Calculated properties

| Crystal | Space group | System | Method | Work function [eV] |
|---|---|---|---|---|
| CoTe2 | C2/m, monoclinic | (110) facet, 10.0 Å thick film | r2SCAN | 4.90 |
| L21 MnCo2Al | - | (110) facet, 6.0 Å thick film | PBEsol | 4.79 |